| Formula | Symmetry | Method | Result |
|---|---|---|---|
| Rh$_2$Zr | Pnma | r2SCAN | bare intraband plasma frequency ħω_p 2.47 eV; lowest bare plasma energy over all polarisations 2.16 eV; lowest plasmon energy ħω_pl 10.33 eV; solar-weighted absorptance of an optically thick sample 42 %; luminous transmittance of a 10 nm thick film 20 %; width of the hyperbolic region 0.00 eV |
| Ti$_2$Cs$_3$Br$_9$ | Cmc2$_1$ | r²SCAN+U+rVV10 | effective density of states in the valence band at room temperature 4.3e+20 cm⁻³; energy offset ΔE to the next same-spin valence band 0.00 eV; separation of the valence-band edges of the two spin channels 1.08 eV |
| RbO$_3$ | P2$_1$/c | r2SCAN | maximum integrated spin magnetization within an atomic sphere 0.29 μB; energy change from the most favourable altermagnetic order to the most favourable competing order -0.1 meV per magnetic atom |
| CeSr$_3$Na$_2$S$_6$ | C2/m | r²SCAN+SOC | SOC-corrected r2SCAN band gap 1.29 eV |
| monoclinic EuPO$_4$ | - | r2SCAN | average Bader volume of Eu 14.6 Å³; average Bader volume of P 2.7 Å³; average Bader volume of O 13.5 Å³ |
| HgPb$_2$F$_6$ | Immm | r2SCAN | CBM effective mass 1.30 m_e |
| KY(CO3)2 | C2/c | r2SCAN | elastic constant C$_{44}$ 14.6 GPa; elastic constant C$_{55}$ 27.1 GPa; elastic constant C$_{66}$ 68.7 GPa; elastic constant C$_{15}$ 6.2 GPa; elastic constant C$_{25}$ -7.4 GPa; elastic constant C$_{35}$ 4.9 GPa |
| Na$_2$Al$_2$Si$_3$O$_{10}$·3H$_2$O | Cc | HSE06 | calculated E$_g$ (direct) 6.43 eV; calculated E$_g$^SOC 6.43 eV |
| CsOsP$_2$O$_8$ | P$\bar{3}$ | r2SCAN | electron mass m* in the basal (ab) plane 2.2 m_e |
| ordered TiGa$_{1.5}$Al$_{0.5}$ | Cmmm | r2SCAN | mean atomic volume 15.4 Å³ per atom |
| BaGeSi | Pmmm | r2SCAN | PDOS(E$_F$) of barium 5d orbitals per eV per atom of Ba 0.36; PDOS(E$_F$) of germanium 4s orbitals per eV per atom of Ge 0.045; PDOS(E$_F$) of germanium 4p orbitals per eV per atom of Ge 0.38; PDOS(E$_F$) of silicon 3p orbitals per eV per atom of Si 0.19 |
| ScKFr$_2$F$_6$ | Fm$\bar{3}$m | r2SCAN | bulk modulus B$_0$ 37 GPa |